First-principles data

formula	symmetry	case	functional	remark	EA [eV]
CuF3	-	2D form	PBEsol	-	8.48
(001) K2Ag2GeS4 surface	#70	15.5 Å film	PBEsol	-	3.07
(11-20) ordered Ga0.4Al0.6P0.2As0.8 surface	#160	8.0 Å film	HISS	-	3.97
(010) K2PbSSe surface	#11	4.3 Å film	optB88-vdW	-	1.35
Zr2Sn2S7Se	Pm	sheet, 2 layers	vdW-DF2	doubtful	6.47
(100) Pb4SnS5 surface	#87	4.6 Å film	HSE06	-	3.84
(100) tetragonal YSF surface	-	9.3 Å film	HSE06	-	3.12
(100) ordered GaAs0.4Sb0.6 surface	#119	4.2 Å film	r2SCAN+rVV10	-	3.95
BiTe2	#12	2D form, 3 layers	r2SCAN+D3(BJ)	-	3.92
LiCaGaF6	P312	(11-20) surface, 7.6 Å film	r2SCAN+D3(BJ)-ATM+SOC	-	2.66
(11-20) YAgOSe surface	#166	5.9 Å film	r2SCAN+rVV10	doubtful: the cells may differ in a second way, such as a distortion that only some of them made, so their differences needn't come from the stated change	3.24
GaSBr	#31	2D form, 3 layers	TASK	-	3.50
(11-20) In5NP4 surface	#160	8.1 Å film	HISS	-	4.13
(0001) BiAs3 surface	#166	3.7 Å film	v2-sregTM	-	4.34
In2F3	C2/m	(010) surface, 4.3 Å film	r²SCAN	-	3.52
(110) CaZnP surface	#12	3.7 Å film	HSE06	-	3.09